Simulation summary

[r2SCAN+U] TbFeO3 (space group R3c, rhombohedral) (remark: 4f moments left out): net spin moment = 0.00 μB/atom
[r2SCAN meta-GGA] NaZn2O2 (space group I4/mmm, tetragonal): net spin moment = 0.00 μB/atom
[r2SCAN meta-GGA] Sr2CdH4F2 (space group I4/mmm, tetragonal): net spin moment = 0.00 μB/atom
[r2SCAN+rVV10] CsW2(NO2)F14 (space group P-1): net spin moment = 0.00 μB/atom
[r2SCAN+rVV10] Ag2Cu4Ta2TeSe7 (space group Pm, monoclinic): net spin moment = 0.00 μB/atom
[r2SCAN meta-GGA] CuZn2GaS4 (space group P222_1, orthorhombic): net spin moment = 0.00 μB/atom
[HSE06 hybrid DFT] CuAu2O4 (space group I41/a): net spin moment = 0.14 μB/atom
[r2SCAN meta-GGA] YCoB4 (space group Pbam, orthorhombic): net spin moment = 0.00 μB/atom
[r2SCAN+U] V2WO8 (space group P21/c): net spin moment = 0.00 μB/atom
[r2SCAN meta-GGA] Cs2PbSi (space group I41cd): net spin moment = 0.00 μB/atom
[r2SCAN meta-GGA] Li3NiIr5Zn (space group Cm) (remark: the magnetic order is undecided): net spin moment = 0.00 μB/atom
[r2SCAN meta-GGA] CaGeN2 (space group Pca21): net spin moment = 0.00 μB/atom
[r2SCAN meta-GGA] LuOsSi3 (space group I4mm, tetragonal): net spin moment = 0.00 μB/atom
[r2SCAN+rVV10] CaO2 (space group I4/mmm, tetragonal): net spin moment = 0.00 μB/atom
[r2SCAN+U] TiV2O7 (space group C2): net spin moment = 0.00 μB/atom
[HSE06+D3] Pb2Bi2SnTe2Se2S2 (space group R-3m): net spin moment = 0.00 μB/atom
[r2SCAN meta-GGA] NiVOSeBr (space group Pmmn, orthorhombic) (remark: the magnetic order is undecided): net spin moment = 0.64 μB/atom
[r2SCAN meta-GGA] AlHf5N8 (space group F-43m, cubic) (remark: the magnetic order is undecided): net spin moment = 0.07 μB/atom
[r2SCAN+rVV10] TlIn2P3S12 (space group C2, monoclinic): net spin moment = 0.00 μB/atom
[HSE06 hybrid DFT] Li3La3Te2O12 (space group Ia-3d, cubic): net spin moment = 0.00 μB/atom
[r2SCAN meta-GGA] CoSb2-type IrN2: net spin moment = 0.00 μB/atom
[r2SCAN meta-GGA] W2Si3 (space group I4/mmm, tetragonal): net spin moment = 0.00 μB/atom
[r2SCAN meta-GGA] MnFeCo2 (space group Fm-3m, cubic): net spin moment = 2.28 μB/atom
[HSE06 hybrid DFT] MoBO3 (space group P63/m): net spin moment = 0.00 μB/atom
[r2SCAN meta-GGA] BaHgSn (space group P6_3/mmc, hexagonal): net spin moment = 0.00 μB/atom
[HSE06+D3] RaSnS3 (space group Pnma, orthorhombic): net spin moment = 0.00 μB/atom
[HSE06 hybrid DFT] NbSbO5 (space group P-1, triclinic): net spin moment = 0.00 μB/atom
[r2SCAN+D4] Si8Sb6As8Te9 (space group P312): net spin moment = 0.00 μB/atom
[r2SCAN meta-GGA] KTaSb2O6 (space group P-3m1): net spin moment = 0.00 μB/atom
[DFT (PBEsol)] Po2Te3 (space group R-3m, rhombohedral): net spin moment = 0.00 μB/atom
[HSE06 hybrid DFT] MnF2 (space group Pbcn): net spin moment = 0.00 μB/atom
[r2SCAN meta-GGA] Nb4RuGe3 (space group I4/mcm) (remark: the magnetic order is undecided): net spin moment = 0.13 μB/atom